First-principles data

Crystal & Symmetry & Method & Surface energy [J/m2] \\
\hline
ZnSiBiSb(11$\bar{2}$6) surface & R3m, no. 160 & r²SCAN+rVV10 & 0.5 \\